{"compound": "formation of neutral [ZnCl(OH)(H2O)2] from [ZnCl(H2O)5]⁺ in aqueous solution with release of H⁺ and 2 H2O", "method": "LC-ωPBE-D3(BJ)/SMD//B3LYP-D4 with no outer waters and a literature proton hydration energy", "remark": "the same calculation in ωB97M-V/SMD missed its lab check; the method's mean absolute error on like measurements is 4.1 log units", "pKa value at 25 °C": 5.6}
{"compound": "the aqueous equilibrium [HfCl2(OH)2(H2O)2] ⇌ [HfCl2(OH)3(H2O)]⁻ + H⁺", "method": "ωB97M-V/SMD//B3LYP-D4 with 12 explicit outer waters", "remark": "this method missed its lab check; the method's mean absolute error on like measurements is 1.6 log units", "pKa value at 25 °C": 3.9, "standard molar Gibbs energy of reaction at 25 °C [kJ mol⁻¹]": 22.2}
{"compound": "conversion of aqueous [Pb(C3H4N2)(H2O)5]²⁺ to [Pb(C3H4N2)(OH)(H2O)2]⁺ and H⁺ accompanied by loss of 2 H2O molecules", "system": "ligand, in any protonation state: pyrazole", "method": "r2SCAN-D4/SMD//B3LYP-D4 with 12 explicit outer waters", "remark": "the same calculation in ωB97M-V/SMD missed its lab check; the method's mean absolute error on like measurements is 2.6 log units", "pKa value at 25 °C": 5.0}
{"compound": "solution-phase equilibrium [NbOF3(OH)(H2O)]⁻ ⇄ [NbOF3(OH)2]²⁻ + H⁺ (solvent: water)", "method": "r2SCAN-D4/SMD//B3LYP-D4 with no outer waters and a literature proton hydration energy", "remark": "the same calculation in ωB97M-V/SMD missed its lab check; the method's mean absolute error on like measurements is 4.0 log units", "pKa value at 25 °C": 12.2}
{"compound": "[Mn(OH)2(H2O)3] = [Mn(OH)3(H2O)]⁻ + H2O + H⁺ in water", "method": "r2SCAN-D4/SMD//B3LYP-D4 with no outer waters and a literature proton hydration energy", "remark": "the same calculation in ωB97M-V/SMD missed its lab check; the method's mean absolute error on like measurements is 4.0 log units", "pKa value at 25 °C": 13.2}
{"compound": "the aqueous equilibrium [In(C2H4NO2)(H2O)4]²⁺ ⇌ [In(C2H4NO2)(OH)(H2O)3]⁺ + H⁺", "system": "ligand, in any protonation state: glycinate", "method": "DLPNO-CCSD(T)/CBS//B3LYP-D4 plus ωB97M-V/SMD solvation with no outer waters and a literature proton hydration energy", "remark": "the same calculation in ωB97M-V/SMD missed its lab check; the method's mean absolute error on like measurements is 4.4 log units", "pKa value at 25 °C": 1.5}
{"compound": "acid–base equilibrium [YCl(H2O)7]²⁺ ⇌ H⁺ + [YCl(OH)(H2O)6]⁺ in aqueous medium", "method": "r2SCAN-D4/SMD//B3LYP-D4 with no outer waters and a literature proton hydration energy", "remark": "the same calculation in ωB97M-V/SMD missed its lab check; the method's mean absolute error on like measurements is 4.0 log units", "pKa value at 25 °C": 8.1}
{"compound": "H⁺ release from C7H6O3 forming C7H5O3⁻ in aqueous medium", "system": "ligand, in any protonation state: salicylate", "method": "ωB97M-V/C-PCM//B3LYP-D4 with no outer waters and a literature proton hydration energy", "remark": "the same calculation in ωB97M-V/SMD missed its lab check", "pKa value at 25 °C": 4.5}